First-principles data

Task: estimate the DD-PBE0 on HSE06 geometries result for a Lu-for-Hf substitution in polar orthorhombic HfO2 (Pca21, No. 29) (charge 0, spin 1/2, about C1 symmetry, nucleus: Hf with 7 O at 2.09 to 2.22 Å, 2.12 Å from the atom with the most spin) (remark: a lower, rearranged state exists; the defect's images may have set the spin's place; the electron may be partly the host's own).
Answer: local spin population from Voronoi analysis -0.007 electrons

Task: estimate the r2SCAN on HSE06 geometries result for a pair made of a Ti-for-Si substitution and a C-on-Si antisite defect in 4H-SiC (4H polytype, charge -1, spin 1/2, on the quasi-cubic site of Si and the quasi-cubic site of Si, about C1 symmetry, nucleus: Si with 4 C at 1.83 to 1.90 Å, 3.15 Å from the atom with the most spin).
Answer: local spin population from Voronoi analysis 0.011 electrons

Task: estimate the HSE06 hybrid DFT result for a pair made of H in an interstitial position and S at a substitutional site in Si (charge 0, spin 1/2, about C3v symmetry, nucleus: Si with 1 H at 1.52 Å and 3 Si at 2.33 Å, 4.53 Å from the atom with the most spin) (remark: the cell is far too small for this state).
Answer: local spin population from Voronoi analysis 0.006 electrons, atomic s spin population ρs (PAW sphere) 0.003 electrons and p-orbital spin population in the atom's PAW sphere 0.001 electrons

Task: estimate the r2SCAN on HSE06 geometries result for N on O's site next to N on O's site in InGaZnO4 (P2/m) (Ga and Zn ordered in rows, charge +1, spin 1/2, on the O site with 2 Ga and 2 Zn at a mean 1.99 Å and the O site with 2 Ga and 2 Zn at a mean 1.99 Å, about C2h symmetry, nucleus: O with 2 Ga at 1.88 to 2.16 Å and 2 Zn at 1.97 to 1.99 Å, 3.32 Å from the atom with the most spin, mean of 4 alike).
Answer: local spin population from Voronoi analysis 0.009 electrons

Q: What does PBEsol on HSE06 geometries give for a pair made of O in an interstitial position and F in an interstitial position in zinc-blende Si0.5Ge0.5 (an ordered alloy, charge 0, spin 1/2, about Cs symmetry, nucleus: Si with 4 Ge at 2.39 to 2.43 Å and 1 F at 2.70 Å, 6.13 Å from the atom with the most spin, mean of 2 alike) (remark: this charge is never the stable one; sensitive to the k-mesh)?
A: The local spin population from Voronoi analysis is 0.020 electrons.

Task: estimate the r2SCAN on HSE06 geometries result for a pair made of a Ti-for-Al substitution and a Ca-for-Al substitution in AlN (charge +1, spin 1/2, about C1 symmetry, nucleus: Ti with 4 N at 1.85 to 1.93 Å, part of the defect, 4.76 Å from the atom with the most spin).
Answer: local spin population from Voronoi analysis 0.000 electrons

Q: What does DD-PBE0 on HSE06 geometries give for a pair made of a S-for-N substitution and a Mn-for-Ga substitution in GaN (charge +1, spin 2, about Cs symmetry, nucleus: Ga with 4 N at 1.94 to 1.96 Å, 3.29 Å from the atom with the most spin, mean of 2 alike)?
A: The local spin population from Voronoi analysis is 0.009 electrons.

Q: What does HSE06 hybrid DFT give for a vanadium-for-Ti substitution in rutile TiO2 (charge 0, spin 1/2, about C2v symmetry, nucleus: Ti with 6 O at 1.94 to 1.98 Å, 3.58 Å from the atom with the most spin, mean of 4 alike) (remark: its structure isn't quite that of the measured centre)?
A: The local spin population from Voronoi analysis is 0.006 electrons, the atomic s spin population ρs (PAW sphere) is 0.001 electrons, the p-orbital spin population in the atom's PAW sphere is 0.001 electrons and the d-projected spin magnetization within the atom's PAW sphere is 0.006 electrons.

Task: estimate the DD-PBE0 on HSE06 geometries result for a pair made of a vacancy on the P sublattice and a Sn-for-In substitution in InP (charge +1, spin 1/2, about Cs symmetry, nucleus: In with 4 P at 2.55 to 2.58 Å, 4.22 Å from the atom with the most spin, mean of 2 alike) (remark: this charge is never the stable one).
Answer: local spin population from Voronoi analysis 0.013 electrons

Q: What does DD-PBE0 on HSE06 geometries give for vanadium (V, which isn't a vacancy) on Zr's site in monoclinic ZrO2 (P21/c) (charge 0, spin 1/2, about C1 symmetry, nucleus: V with 6 O at 1.76 to 2.35 Å, part of the defect and with the most spin)?
A: The local spin population from Voronoi analysis is 0.998 electrons.

Q: What does r2SCAN on HSE06 geometries give for a pair made of a vacancy on the Ga sublattice and a Si-for-Ga substitution in GaP (charge -1, spin 1/2, about C1 symmetry, nucleus: Ga with 4 P at 2.35 to 2.38 Å, 2.35 Å from the atom with the most spin)?
A: The local spin population from Voronoi analysis is 0.006 electrons.

Q: What does HSE06 hybrid DFT give for W on Hf's site next to Y on Zr's site in HfZrO4 (Pc) (polar orthorhombic phase, Hf and Zr in alternate (001) planes, charge -1, spin 1, about C1 symmetry, nucleus: Zr with 7 O at 2.04 to 2.25 Å, 3.44 Å from the atom with the most spin)?
A: The local spin population from Voronoi analysis is 0.005 electrons, the atomic s spin population ρs (PAW sphere) is 0.002 electrons and the d-projected spin magnetization within the atom's PAW sphere is 0.003 electrons.